When Nb4Fe5Ge3 [Amm2] is calculated with r2SCAN, the formation enthalpy is -0.25 eV atom⁻¹.
We ran HSE06 on MgBe₃O₄ [I4̄2m] and found that its formation enthalpy is -2.72 eV atom⁻¹.
We ran r2SCAN+rVV10 on MgB₂C₂ [Pnnm] and found that its formation enthalpy is -0.23 eV atom⁻¹.
When TiRuS3 [P21/c] is calculated with r2SCAN+rVV10, the formation enthalpy is -1.09 eV atom⁻¹.
We ran r2SCAN on TiSn₂ [Fddd] and found that its formation enthalpy is -0.21 eV atom⁻¹.
When GaSiBO₅ [P1] is calculated with r2SCAN, the formation enthalpy is -2.55 eV atom⁻¹.
We ran r2SCAN on La6O8(O2) [C2/m] and found that its formation enthalpy is -3.45 eV atom⁻¹.
We ran r2SCAN+rVV10 on VSnAs2 [P21/m] and found that its formation enthalpy is -0.33 eV atom⁻¹.
When PbFe₂O₄ [P1] is calculated with HSE06, the formation enthalpy is -1.53 eV atom⁻¹.
When CsRbPbSn [C2/c] is calculated with r2SCAN+rVV10, the formation enthalpy is -0.37 eV atom⁻¹.
When Bi₄As₂S₃ [P4/mmm] is calculated with r2SCAN+rVV10, the formation enthalpy is 0.06 eV atom⁻¹.
We ran r2SCAN+U on NiSi₂O₅ [P2/c] and found that its formation enthalpy is -2.60 eV atom⁻¹.
When Ge₂N [P1] is calculated with r2SCAN, the formation enthalpy is -0.02 eV atom⁻¹.
We ran r2SCAN on ScNiCuGa [F-43m] and found that its formation enthalpy is -0.46 eV atom⁻¹.
We ran r2SCAN on CuSi₂ [Cmcm] and found that its formation enthalpy is 0.22 eV atom⁻¹.
We ran r2SCAN on Ni2C [Cmmm] and found that its formation enthalpy is 0.36 eV atom⁻¹.
When Li₂C₂O₄·10H₂O [P1̄] is calculated with r2SCAN+rVV10, the formation enthalpy is -1.19 eV atom⁻¹.
When V₃In₂Sn₅ [C2/m] is calculated with r2SCAN, the formation enthalpy is -0.02 eV atom⁻¹.
When Sb₄As₂Te₃ [P3m1] is calculated with r2SCAN+rVV10, the formation enthalpy is -0.02 eV atom⁻¹.
We ran r2SCAN on Zn₂MoO₅ [P2₁/m] and found that its formation enthalpy is -1.85 eV atom⁻¹.
We ran r2SCAN+U on HgNi3O4 [P63/mmc] and found that its formation enthalpy is -1.02 eV atom⁻¹.
We ran r2SCAN+rVV10 on AuSnF₃ [P2₁/m] and found that its formation enthalpy is -1.90 eV atom⁻¹.
When Bi4O5S [P4/mmm] is calculated with r2SCAN+rVV10, the formation enthalpy is -0.99 eV atom⁻¹.
We ran r2SCAN+rVV10 on PdCuSb₂ [P3̄m1] and found that its formation enthalpy is -0.22 eV atom⁻¹.
We ran r2SCAN+U on NaCaCoF₆ [P3̄1c] and found that its formation enthalpy is -3.04 eV atom⁻¹.
We ran r2SCAN+rVV10 on ZrO(C2O4) [C2/c] and found that its formation enthalpy is -2.10 eV atom⁻¹.
We ran r2SCAN+rVV10 on W₂AuP₃ [P6̄m2] and found that its formation enthalpy is -0.36 eV atom⁻¹.
When ZrWO₄ [C2/m] is calculated with r2SCAN, the formation enthalpy is -2.76 eV atom⁻¹.
We ran r2SCAN on V3CrGe4 [R3] and found that its formation enthalpy is -0.18 eV atom⁻¹.
When NiVO(AsO₄) [Pnma] is calculated with r2SCAN+U, the formation enthalpy is -1.75 eV atom⁻¹.
We ran r2SCAN on MoRh₂Cu [P2₁/m] and found that its formation enthalpy is -0.17 eV atom⁻¹.
We ran r2SCAN+rVV10 on CuMnVSe₄ [Pm] and found that its formation enthalpy is -0.65 eV atom⁻¹.